the gas-phase dissociation WCl3Br2⁻ → WCl2Br2 + Cl⁻
functional: ωB97M-V//ωB97X-D3(BJ)
remark: not checked against measurements
fragmentation energy at 0 K: 2.71 eV

ruthenium (#194), interstitial oxygen (O_i) diffusion, in the fastest direction, along [001], under 1 bar of O2, as if the solution stayed dilute and no compound formed
functional: r²SCAN + harmonic transition-state theory
remark: this method missed its lab check on diffusivities; reaching this path from the most stable site may cost more
common logarithm of the permeability coefficient in atoms per metre per second at 100 °C: -14.0
common logarithm of the permeability coefficient in atoms per metre per second at 400 °C: 0.1
common logarithm of the permeability coefficient in atoms per metre per second at 800 °C: 6.7

gas-phase dissociative ionization e⁻ + V(O)Me3 → V(O)Me2⁺ + CH3 + 2 e⁻
functional: r²SCAN-D4//ωB97X-D3(BJ)
remark: not checked against measurements
reaction threshold energy from thermochemistry at 0 K: 10.48 eV

amorphous In-Ga-Zn oxide (In:Ga:Zn = 5:1:6), O atom (neighbours Ga at 1.92 Å (which has 4 O), Zn at 2.16 Å (4 O), In at 2.20 Å (5 O), In at 2.25 Å (5 O)), defect-free, quenched sample 2, 1 eV broadening, energy scale calibrated to ZnO's measured peak
functional: r²SCAN with a full core hole
remark: not checked against measurements; a learned potential made the glass
absorption cross-section at the only O K-edge peak: 1.31 Mb